When a sheet of S2Se2TiZr (uniaxial strain of +2% in the sheet plane, transverse to the shortest primitive vector, no Poisson relaxation) is calculated with GFN1-xTB (tight binding), the strain energy is 2.154 meV atom⁻¹ and the σ_2D (uniaxial, tensile positive) is 0.885 N/m.
We ran DFT (PBEsol) on NbO6Pb2Sb [Amm2] ((001) plane strained biaxially by -1.2%) (remark: doubtful) and found that its strain energy is 0.561 meV atom⁻¹.
When O6Pb2SnTi [P4mm] ((001) plane strained biaxially by +2%) is calculated with MACE-MPA-0 (machine-learned potential), the strain energy is 5.464 meV atom⁻¹ and the average in-plane stress (tensile positive) is 3.484 GPa.
We ran PET-OMAD-S (machine-learned potential) on AgCu2Pt [R-3m] (+1.6% uniaxial deformation along [0001]) and found that its strain energy is 1.997 meV atom⁻¹ and its uniaxial stress σ (positive in tension) is 2.928 GPa.
When Ti2RuFeO6 [R3] (-0.75% uniaxial strain along [11-20]) is calculated with DFT (PBEsol), the strain energy is 0.170 meV atom⁻¹ and the uniaxial stress σ (positive in tension) is -0.796 GPa.
When a sheet of MoO3 (isotropic in-plane strain of -1.2%) is calculated with revTPSS, the strain energy is 3.076 meV atom⁻¹ and the avg. in-plane σ_2D (tension > 0) is -2.082 N/m.
We ran PBE+D3(BJ) on GeS2Se6Sn3 [P-3m1] ((0001) plane strained biaxially by -1.6%) and found that its strain energy is 5.132 meV atom⁻¹ and its average in-plane stress (tensile positive) is -2.127 GPa.
When Ruddlesden-Popper Ba2SnO4 [I4/mmm] (+3% biaxial strain in the (001) plane) is calculated with DFT (PBEsol), the strain energy is 15.74 meV atom⁻¹ and the average in-plane stress (tensile positive) is 4.974 GPa.
We ran DFT (LDA) on InO4ScZn [R3m] (+2% (0001) biaxial strain, out-of-plane dimension fixed) and found that its strain energy is 11.95 meV atom⁻¹ and its average in-plane stress (tensile positive) is 7.879 GPa.
We ran DFT (PBEsol) on ordered In0.5Ga1.5O3 [Cm] (+1% (010) biaxial strain, out-of-plane dimension fixed) and found that its strain energy is 1.320 meV atom⁻¹ and its average in-plane stress (tensile positive) is 2.288 GPa.
We ran PET-OMAD-S+D3(BJ) (machine-learned potential) on zinc-blende GaSb [F-43m] (-0.8% uniaxial deformation along [001]) and found that its strain energy is 0.238 meV atom⁻¹ and its uniaxial stress σ (positive in tension) is -0.351 GPa.
We ran MACE-MPA-0 (machine-learned potential) on Y2TaNbO8 [C2] (-0.75% biaxial strain in the (100) plane) and found that its strain energy is 1.162 meV atom⁻¹ and its average in-plane stress (tensile positive) is -1.984 GPa.
When ordered Si0.5Ge0.5 [Pmm2] ((001) plane strained biaxially by -1.5%) is calculated with DFT (PBE), the strain energy is 4.664 meV atom⁻¹ and the average in-plane stress (tensile positive) is -2.308 GPa.
When rutile HfO2 ((001) plane strained biaxially by -3%) is calculated with DFT (LDA), the strain energy is 28.33 meV atom⁻¹ and the average in-plane stress (tensile positive) is -12.88 GPa.
When zinc-blende CdTe [F-43m] (+1.5% shear strain between [110] and [001]) is calculated with PBE+D3(BJ), the strain energy is 0.450 meV atom⁻¹ and the stress in shear is 0.281 GPa.
When InGaAl2P4 [Pm] (+4.5% shear strain between [001] and [100]) is calculated with GFN1-xTB (tight binding), the strain energy is 4.003 meV atom⁻¹ and the stress in shear is 1.248 GPa.
When Th2S3-type O3Ti2 (+3% (001) biaxial strain, out-of-plane dimension fixed) is calculated with GFN1-xTB (tight binding), the strain energy is 19.82 meV atom⁻¹ and the average in-plane stress (tensile positive) is 11.04 GPa.
When Ga8As5Sb3 [Cm] (+1% uniaxial strain along [001]) is calculated with PET-OMAD-S (machine-learned potential), the strain energy is 0.648 meV atom⁻¹ and the uniaxial stress σ (positive in tension) is 0.842 GPa.
When rock-salt LaSb [Fm-3m] (+2% biaxial strain in the (001) plane) is calculated with DFT (PBE), the strain energy is 10.98 meV atom⁻¹ and the average in-plane stress (tensile positive) is 2.413 GPa.
When InGaPSb [Pmm2] (+2% biaxial strain in the (001) plane) is calculated with PBE+D3(BJ), the strain energy is 5.059 meV atom⁻¹ and the average in-plane stress (tensile positive) is 1.567 GPa.
We ran DFT (PBEsol) on HgS [P63mc] (+1% uniaxial deformation along [11-20]) and found that its strain energy is 0.334 meV atom⁻¹ and its uniaxial stress σ (positive in tension) is 0.424 GPa.
When KRb3Ni2O4 [Amm2] (-1.2% biaxial strain in the (001) plane) is calculated with SevenNet-l3i5 (machine-learned potential), the strain energy is 0.964 meV atom⁻¹ and the average in-plane stress (tensile positive) is -0.576 GPa.
When β′-AgZn [Pm-3m] ((001) plane strained biaxially by -2%) is calculated with DFT (PBE) (remark: doubtful), the strain energy is 3.799 meV atom⁻¹.
We ran MACE-MPA-0 (machine-learned potential) on Ni2PdPtSi4 [Pm] ((010) plane strained biaxially by +0.8%) and found that its strain energy is 0.876 meV atom⁻¹ and its average in-plane stress (tensile positive) is 1.305 GPa.
When ordered Mg0.5Zn0.5O [R-3m] (-4.5% (0001) biaxial strain, out-of-plane dimension fixed) is calculated with rigid-ion Morse (force field), the strain energy is 58.32 meV atom⁻¹ and the average in-plane stress (tensile positive) is -25.04 GPa.
When Hg2SeTe [P-4m2] (-3% uniaxial strain along [001]) is calculated with AM05, the strain energy is 1.827 meV atom⁻¹ and the uniaxial stress σ (positive in tension) is -0.602 GPa.
When In3AlO6 [R3] (-2.4% uniaxial strain along [0001], other dimensions held) is calculated with SevenNet-l3i5 (machine-learned potential), the strain energy is 4.966 meV atom⁻¹ and the uniaxial stress σ (positive in tension) is -5.597 GPa.
When AlN3Ti4 MAX phase ((0001) plane strained biaxially by -1.6%) is calculated with GFN1-xTB (tight binding), the strain energy is 6.205 meV atom⁻¹ and the average in-plane stress (tensile positive) is -6.319 GPa.
We ran EAM (force field) on AlCu [P-1] (-1% uniaxial deformation along [001]) and found that its strain energy is 0.820 meV atom⁻¹ and its uniaxial stress σ (positive in tension) is -1.673 GPa.
We ran DFT (PBE) on ordered InP0.2Sb0.8 [R3m] (applied [0001]–[1-100] shear of +2.25%) and found that its strain energy is 0.974 meV atom⁻¹ and its stress in shear is 0.400 GPa.
We ran PBE+D3(BJ) on MoS3TeW [Imm2] ((010) plane strained biaxially by -0.75%) and found that its strain energy is 1.801 meV atom⁻¹ and its average in-plane stress (tensile positive) is -1.883 GPa.
When PbSeSnTe [P21/m] ((100) plane strained biaxially by +1.2%) is calculated with PET-OMAD-S (machine-learned potential), the strain energy is 1.981 meV atom⁻¹ and the average in-plane stress (tensile positive) is 0.893 GPa.